Computed values

Task: estimate the r2SCAN with HSE06's shift result for amorphous Zr58Si25Nb17 oxide (remark: a learned potential made the glass).
Answer: calculated E_Tauc 4.58 eV and refractive index n at λ = 633 nm 2.057

Q: What does DFT (r2SCAN) give for amorphous 55.2Al2O3-40SiO2-4.8Ta2O5 (mol%) (remark: a learned potential made the glass)?
A: The energy of formation per atom is -3.045 eV atom⁻¹.